Computed values

1. clean copper (111) versus OH-terminated amorphous SiO$_2$ (4.1 OH/nm²), initial uptake of HfCl4 after the inhibitor acetic acid (100 Pa; a layer with a one-molecule gap in each cell wherever it stays), at 10 Pa precursor: transition-state theory on rev-vdW-DF2//r²SCAN+rVV10 (no better than guessing on published processes) (remark: this method missed its lab check on sticking probabilities; first steps on ideal surfaces, not a film's selectivity; one patch of a glass that a learned potential made; the slab has a lower form; this approach missed its lab check on selectivity; uptake on Cu(111) is rough; uptake on SiO2 may be too low) log10 of the relative uptake rate on Cu(111) versus SiO$_2$ at 150 °C 1.4